Calculated properties

Al4C2Si (R-3m)
functional: vdW-DF-cx
remark: doubtful: it includes the strain energy of another functional's geometry
energy of formation: 0.04 eV per atom

WMoN (No. 74)
functional: PBEsol
energy of formation: -0.36 eV per atom

high-temperature tetragonal niobium oxide phosphate
functional: r2SCAN+rVV10
remark: doubtful: it includes the strain energy of another functional's geometry
energy of formation: -2.69 eV per atom

NbSe2 (niobium diselenide) (No. 194)
functional: optB88-vdW
energy of formation: -0.89 eV per atom

chalcopyrite silver indium diselenide
functional: r2SCAN+D4
energy of formation: -0.52 eV per atom
expt.: formation enthalpy -0.6265 eV/atom

B2Nb2SO7 (No. 8)
functional: PBEsol
energy of formation: -2.29 eV per atom

GeSb2Se2Te2 (R3m)
functional: LDA
energy of formation: -0.19 eV per atom

Al2AsSb (R3m)
functional: PBE
remark: doubtful: it includes the strain energy of another functional's geometry
energy of formation: -0.29 eV per atom

GeO2 (germania) (No. 155)
functional: MACE-MPA-0 (machine-learned potential)
energy of formation: -1.76 eV per atom
expt.: GeO2 (phase not stated): formation enthalpy -128.1 kcal/mol, or -1.852 eV/atom (298 K, apparently amorphous form, combustion calorimetry)

In3Al2As5 (Imm2)
functional: PET-OMAD-S+D3(BJ) (machine-learned potential)
energy of formation: -0.21 eV per atom

BiSbTe3 (No. 8)
functional: LDA
remark: doubtful: it includes the strain energy of another functional's geometry
energy of formation: -0.16 eV per atom

HfZr7C6N2 (C2/m)
functional: PET-OMat-S (machine-learned potential)
energy of formation: -1.20 eV per atom